First-principles data

[r2SCAN molecular dynamics] initially clean asymmetric-dimer Ge(100)-p(2×2) with F added to a coverage of 12.5 × 10¹⁴ atoms/cm², recoil ejection of GeF from the surface, 5.754 eV outward normal kick, whole GeF moiety, anchored by 2 Ge-Ge and 2 Ge-F back-bonds, Ge 1.73 Å below the highest atom, 1.28 nm² cell, 0 K, 1 trajectory: ΔE_pot(t = 147.75 fs) = 3.60 eV, ΔE_pot(t = 177.17 fs) = 3.92 eV
[r2SCAN molecular dynamics] amorphous Al2O3 with fluorine, reconstructed, one impact of a neutral 15 eV Ar atom, θ = 0°, impact point 0.1 Å from the topmost atom, F, trajectory 0.07 Å from F sitting 1.3 Å above the top and 0.98 Å from top-level Al, T = 0 K, depth measured downward from the host's top atom, negative above it (remark: the total energy wasn't well conserved; one trajectory, not a mean; a learned potential made the glass): ΔE_pot(t = 105.2 fs) = 8.97 eV, ΔE_pot(t = 147.1 fs) = 7.39 eV, ΔE_pot(t = 188.8 fs) = 7.96 eV, ΔE_pot(t = 229.9 fs) = 6.96 eV, ΔE_pot(t = 313.9 fs) = 5.41 eV, ΔE_pot(t = 355.9 fs) = 5.16 eV
[r2SCAN molecular dynamics] Ni(111) without adsorbates, recoil ejection of Ni from the surface, outermost nickel atom, bonded to 9 Ni neighbors in the surface, launched outward along the normal with 6.479 eV, 0.62 nm² surface cell at 0 K, one trajectory: ΔE_pot(t = 119.49 fs) = 5.56 eV, ΔE_pot(t = 159.71 fs) = 5.79 eV
[r2SCAN molecular dynamics] HfO2(-111) (monoclinic, fluorinated, 18.3 F/nm²), one impact of a neutral 25 eV Ne atom, normal incidence, aim point 0.1 Å from the highest-lying Hf, line–atom distances 0.54 Å (F, 1.8 Å above top) and 0.10 Å (Hf, at top), 0 K slab, depth = distance below the highest host atom, negative when above (remark: one trajectory, not a mean): ΔE_pot(t = 33.5 fs) = 9.17 eV, ΔE_pot(t = 43 fs) = 7.26 eV, ΔE_pot(t = 62.9 fs) = 10.47 eV, ΔE_pot(t = 92.2 fs) = 11.73 eV, ΔE_pot(t = 121.9 fs) = 11.18 eV, ΔE_pot(t = 141.5 fs) = 11.61 eV
[r2SCAN molecular dynamics] bare β-Mo2N(001), recoil ejection of N from the surface, one trajectory with 8.748 eV imparted along the outward normal to the topmost atom, N, held to the surface by 5 N-Mo bonds, 1.44 nm² surface cell at 0 K: ΔE_pot(t = 5 fs) = 1.02 eV, ΔE_pot(t = 10.57 fs) = 3.18 eV, ΔE_pot(t = 16.21 fs) = 5.24 eV, ΔE_pot(t = 25.56 fs) = 7.00 eV, ΔE_pot(t = 39.62 fs) = 7.83 eV, ΔE_pot(t = 56.46 fs) = 8.09 eV
[r2SCAN molecular dynamics] bare Si0.5Ge0.5(100), with buckled dimers (p(2×2)), one impact of a neutral 50 eV Ar atom, incident at 30° from the normal, on a line that passes 1.60 Å from Ge 1.5 Å below the top and 0.75 Å from Ge 2.9 Å below the top, slab at 0 K, depths below the host's highest atom, negative above it (remark: one trajectory, not a mean): ΔE_pot(t = 26.8 fs) = 15.89 eV, ΔE_pot(t = 31.3 fs) = 26.15 eV, ΔE_pot(t = 49 fs) = 8.94 eV, ΔE_pot(t = 72 fs) = 14.29 eV, ΔE_pot(t = 103.2 fs) = 19.21 eV, ΔE_pot(t = 125.8 fs) = 17.42 eV
[r2SCAN molecular dynamics] AlN (0001) bearing three F atoms for each four Al atoms of the top layer, recoil ejection of Al from the surface, Al launched straight out along the surface normal, E_recoil = 18.23 eV, 3×Al-N + 2×Al-F bonds, 1.69 Å under the highest atom, A = 1.00 nm², T = 0 K, one run: ΔE_pot(t = 4.78 fs) = 1.53 eV, ΔE_pot(t = 9.96 fs) = 4.86 eV, ΔE_pot(t = 14.83 fs) = 6.74 eV, ΔE_pot(t = 21.13 fs) = 7.97 eV, ΔE_pot(t = 26.78 fs) = 8.87 eV, ΔE_pot(t = 34.02 fs) = 9.44 eV
[r2SCAN molecular dynamics] Si(100)-(2×1), with one Br on each dimer atom, one impact of a neutral 25 eV Xe atom, incident along the normal, aimed at a point 0.1 Å from the highest Si atom, on a line that passes 0.77 Å from Br 2.1 Å above the top and 0.10 Å from Si at the top, slab at 0 K, depths below the host's highest atom, negative above it (remark: one trajectory, not a mean): ΔE_pot(t = 675.3 fs) = 9.57 eV
[r2SCAN molecular dynamics] bare W(100), one impact of a neutral 25 eV He atom, incident along the normal, on a line that passes 1.16 Å from W at the top and 1.63 Å from W at the top, slab at 0 K, depths below the host's highest atom, negative above it (remark: one trajectory, not a mean): ΔE_pot(t = 400 fs) = 13.99 eV
[r2SCAN molecular dynamics] ML WS2, one impact of a neutral 25 eV Ar atom, at normal incidence, aiming point 0.1 Å from the center of the largest gap between surface atoms, line of incidence 1.73 and 1.87 Å from two surface S atoms, substrate at 0 K, depths relative to the highest substrate atom, positive into the substrate (remark: one trajectory, not a mean): ΔE_pot(t = 80.7 fs) = 20.19 eV, ΔE_pot(t = 164.4 fs) = 16.90 eV, ΔE_pot(t = 195.8 fs) = 7.88 eV, ΔE_pot(t = 204.8 fs) = 7.19 eV, ΔE_pot(t = 222.1 fs) = 5.16 eV, ΔE_pot(t = 265.1 fs) = 6.70 eV
[r2SCAN molecular dynamics] Cu(111) without adsorbates, one impact of a neutral 5 eV Cl atom, normally incident, aimed 0.71 Å from one top-layer Cu atom and 1.90 Å from another, substrate temperature 0 K, depths relative to the highest substrate atom, negative above it (remark: the total energy wasn't well conserved; one trajectory, not a mean): ΔE_pot(t = 70.9 fs) = -0.86 eV, ΔE_pot(t = 87.8 fs) = 0.30 eV, ΔE_pot(t = 166.3 fs) = 0.27 eV, ΔE_pot(t = 261.7 fs) = -0.27 eV, ΔE_pot(t = 382.4 fs) = -0.84 eV, ΔE_pot(t = 495.4 fs) = -1.15 eV
[r2SCAN molecular dynamics] α-quartz SiO2(0001) with 9.7 geminal silanols per nm², after adding 5.6 HF per nm², one impact of a neutral 50 eV Ar atom, θ = 0°, aim point 0.1 Å from the topmost Si atom, impact parameters 0.63 Å to O at 3.1 Å above the top and 0.63 Å to H at 2.6 Å above the top, T = 0 K, depth positive below the host's topmost atom and negative above (remark: the total energy wasn't well conserved; one trajectory, not a mean): ΔE_pot(t = 0.8 fs) = 0.00 eV, ΔE_pot(t = 5 fs) = 0.17 eV, ΔE_pot(t = 9.2 fs) = 1.77 eV, ΔE_pot(t = 13.5 fs) = 9.22 eV, ΔE_pot(t = 16.1 fs) = 13.20 eV, ΔE_pot(t = 19.1 fs) = 11.18 eV
[r2SCAN molecular dynamics] monolayer of MoS2, then modified (S replaced by Cl: 8.6 per nm²), recoil ejection of MoCl from the surface, kick along the outward normal to the group MoCl as a whole with ligands that it shared with its neighbours, which has 3 Mo-S, 2 Mo-Cl and 2 Cl-Mo bonds to the surface and whose Mo lies 1.97 Å below the highest atom, 1.40 nm² cell at 0 K, one trajectory after a recoil of 12.84 eV: ΔE_pot(t = 147.56 fs) = 9.04 eV, ΔE_pot(t = 177.28 fs) = 9.67 eV, ΔE_pot(t = 219.75 fs) = 9.11 eV, ΔE_pot(t = 270.71 fs) = 8.94 eV, ΔE_pot(t = 314.7 fs) = 9.59 eV, ΔE_pot(t = 369.91 fs) = 9.90 eV
[r2SCAN molecular dynamics] isolated h-BN monolayer, one impact of a neutral 15 eV Ar atom, incident along the normal, aimed at a point 0.1 Å from the middle of the widest gap between the top atoms, on a line that passes 1.35 Å from N at the top and 1.38 Å from B at the top, slab at 0 K, depths below the host's highest atom, negative above it (remark: one trajectory, not a mean): ΔE_pot(t = 1.3 fs) = -0.02 eV, ΔE_pot(t = 8.9 fs) = 0.29 eV, ΔE_pot(t = 16.6 fs) = 2.45 eV, ΔE_pot(t = 26.7 fs) = 8.90 eV, ΔE_pot(t = 62.9 fs) = 7.59 eV, ΔE_pot(t = 87.6 fs) = 5.24 eV
[r2SCAN molecular dynamics] amorphous InGaZnO4 loaded with 7.7 nm⁻² HF, starting from the bare surface, recoil ejection of H2O from the surface, recoil: 1.765 eV to whole H2O, direction: outward normal, surface attachment: 1 O-Zn bond, depth of group's O below highest atom: 0.65 Å, cell: 1.16 nm², temperature: 0 K, one trajectory (remark: may be off, as the trajectory didn't conserve energy well; a learned potential made the glass): ΔE_pot(t = 13.3 fs) = 0.42 eV, ΔE_pot(t = 26.8 fs) = 0.76 eV, ΔE_pot(t = 44.8 fs) = 1.03 eV, ΔE_pot(t = 64.3 fs) = 1.20 eV, ΔE_pot(t = 85.3 fs) = 1.26 eV, ΔE_pot(t = 109.3 fs) = 1.30 eV
[r2SCAN molecular dynamics] β-Si3N4(10-10), initially bare, with 2 N replaced by 3 O at 0.8 per nm², recoil ejection of Si from the surface, Si launched straight out along the surface normal, E_recoil = 22.26 eV, 3×Si-N + 1×Si-O bonds, 2.20 Å under the highest atom, A = 1.32 nm², T = 0 K, one run: ΔE_pot(t = 39.12 fs) = 14.97 eV, ΔE_pot(t = 49.34 fs) = 16.81 eV, ΔE_pot(t = 59.2 fs) = 17.39 eV, ΔE_pot(t = 74.84 fs) = 18.12 eV, ΔE_pot(t = 89.36 fs) = 17.95 eV, ΔE_pot(t = 107.17 fs) = 18.30 eV
[r2SCAN molecular dynamics] initially clean Al(111) surface with F at a coverage of 29.0 × 10¹⁴ cm⁻², recoil ejection of Al from the surface, kick along the outward normal to the Al atom, which has 6 Al-F and 3 Al-Al bonds to the surface and lies 0.98 Å below the highest atom, 0.83 nm² cell at 0 K, one trajectory after a recoil of 22.91 eV: ΔE_pot(t = 35.24 fs) = 11.89 eV, ΔE_pot(t = 41.44 fs) = 13.29 eV, ΔE_pot(t = 49.55 fs) = 14.63 eV, ΔE_pot(t = 56.92 fs) = 14.97 eV, ΔE_pot(t = 66.52 fs) = 16.18 eV
[r2SCAN molecular dynamics] initially bare Mo(110), then modified (added Cl: 4.8 per nm²), recoil ejection of MoCl2 from the surface, kick along the outward normal to the group MoCl2 as a whole with ligands that it shared with its neighbours, which has 10 Mo-Mo and 4 Cl-Mo bonds to the surface and whose Mo lies 1.82 Å below the highest atom, 0.84 nm² cell at 0 K, one trajectory after a recoil of 9.885 eV: ΔE_pot(t = 16.05 fs) = 1.56 eV, ΔE_pot(t = 33.48 fs) = 3.65 eV, ΔE_pot(t = 55.82 fs) = 5.11 eV, ΔE_pot(t = 77.63 fs) = 6.33 eV, ΔE_pot(t = 108.65 fs) = 7.26 eV, ΔE_pot(t = 148.84 fs) = 8.13 eV
[r2SCAN molecular dynamics] initially bare TiN(100), then modified (added O: 8.4 per nm²), recoil ejection of Ti from the surface, kick along the outward normal to the Ti atom, which has 1 Ti-N and 4 Ti-O bonds to the surface and lies 0.25 Å below the highest atom, 0.71 nm² cell at 0 K, one trajectory after a recoil of 19.31 eV: ΔE_pot(t = 62.88 fs) = 14.17 eV, ΔE_pot(t = 79.63 fs) = 14.99 eV, ΔE_pot(t = 96.47 fs) = 15.32 eV, ΔE_pot(t = 116.12 fs) = 15.33 eV
[r2SCAN molecular dynamics] fluorinated anatase TiO2(001), with 4.7 terminal F per nm², recoil ejection of O from the surface, single trajectory, O bonded to 3 Ti atoms of the slab and 1.90 Å lower than the highest atom, given 13.44 eV of kinetic energy along the outward normal, 1.28 nm² supercell, T = 0 K: ΔE_pot(t = 4.3 fs) = 1.18 eV, ΔE_pot(t = 8.93 fs) = 3.57 eV, ΔE_pot(t = 13.35 fs) = 5.88 eV, ΔE_pot(t = 19.82 fs) = 7.29 eV, ΔE_pot(t = 27.53 fs) = 7.81 eV, ΔE_pot(t = 36.82 fs) = 8.75 eV
[r2SCAN molecular dynamics] bare GaAs(110), recoil ejection of As from the surface, kick 50° from the outward normal at a random open azimuth to the As atom, which has 3 As-Ga bonds to the surface and is outermost, 1.35 nm² cell at 0 K, one trajectory after a recoil of 10.06 eV: ΔE_pot(t = 139.68 fs) = 5.55 eV, ΔE_pot(t = 175.7 fs) = 5.94 eV
[r2SCAN molecular dynamics] ZrO2(-111) (monoclinic, fluorinated, 18.0 F/nm²), recoil ejection of ZrF from the surface, single trajectory, 15.45 eV kick to the whole ZrF group along the outward normal (3 Zr-O and 4 Zr-F surface bonds, Zr 1.80 Å below the topmost atom), 1.33 nm² surface cell at 0 K: ΔE_pot(t = 10.01 fs) = 1.09 eV, ΔE_pot(t = 21.14 fs) = 2.71 eV, ΔE_pot(t = 33.34 fs) = 4.11 eV, ΔE_pot(t = 46.36 fs) = 5.99 eV, ΔE_pot(t = 60.92 fs) = 6.96 eV, ΔE_pot(t = 78.3 fs) = 7.63 eV